* dissociative electron attachment to gas-phase CF3SO3H producing CF3SO2⁻ and OH, parent molecule: trifluoromethanesulfonic acid: PBE0-D3(BJ)//ωB97X-D3(BJ) (remark: not checked against measurements) thermochemical threshold at 0 K 0.36 eV
* the gas-phase dissociative ionization e⁻ + GeCl3(OiPr) → GeCl2(OiPr)⁺ + Cl + 2 e⁻: B2GP-PLYP-D3(BJ)//ωB97X-D3(BJ) (remark: not checked against measurements) thermochemical threshold at 0 K 11.62 eV
* gas-phase ion-pair formation e⁻ + As(tBu)Cl2 → AsCl2⁻ + tBu⁺ + e⁻: r²SCAN-D4//ωB97X-D3(BJ) (remark: not checked against measurements; a ground state's spin is unsure) thermochemical threshold at 0 K 7.35 eV
* gas-phase dissociative electron attachment e⁻ + RuCpCl → RuCl + Cp⁻: r²SCAN-D4//ωB97X-D3(BJ) (remark: not checked against measurements) thermochemical threshold at 0 K 2.76 eV
* the gas-phase dissociative electron attachment e⁻ + InH2(AsH3) → InH2⁻ + AsH3: B2GP-PLYP-D3(BJ)//ωB97X-D3(BJ) (remark: not checked against measurements) thermochemical threshold at 0 K -1.00 eV
* gas-phase dissociative electron attachment e⁻ + RhMeCl → RhMe⁻ + Cl: PBE0-D3(BJ)//ωB97X-D3(BJ) (remark: not checked against measurements) thermochemical threshold at 0 K 2.51 eV
* gas-phase dissociative electron attachment e⁻ + ScCl2(OiPr) → ScCl2⁻ + OiPr: B2GP-PLYP-D3(BJ)//ωB97X-D3(BJ) (remark: not checked against measurements) thermochemical threshold at 0 K 3.79 eV
* the gas-phase dissociative electron attachment e⁻ + AlH(OtBu) → AlH⁻ + OtBu: ωB97M-V//ωB97X-D3(BJ) (remark: not checked against measurements) thermochemical threshold at 0 K 3.28 eV